Computed values

| formula | symmetry | case | method | result |
|---|---|---|---|---|
| Zr₂Al₃ (100) surface | No. 43 | ZrAl-terminated, with Al beneath | DFT (r2SCAN) | perpendicular relaxation of the outermost aluminum atoms away from the slab's central plane -0.02 angstrom; perpendicular relaxation of the outermost zirconium atoms away from the slab's central plane -0.15 angstrom |
| MgHgS₂ (101̄) surface | No. 8 | S-terminated, with MgHgS beneath, from the bulk band edges | hybrid DFT (HSE06) | valence band maximum below the vacuum level 6.71 eV |